| formula | space group | system | method | remark | square-wire resistivity at 295 K and 5 nm linewidth [μΩ-cm] | square-wire resistivity at 295 K and 10 nm linewidth [μΩ-cm] | square-wire resistivity at 295 K and 20 nm linewidth [μΩ-cm] |
|---|---|---|---|---|---|---|---|
| Nb5B6 | #65 | (111) top surface, in-plane current perpendicular to [10-1], single crystal, fully diffuse surfaces, setting with a < b | r2SCAN + a Boltzmann size-effect model | not checked against measurements; its bulk resistivity comes from a calculation that missed its lab check | 33.4 | 22.7 | 17.2 |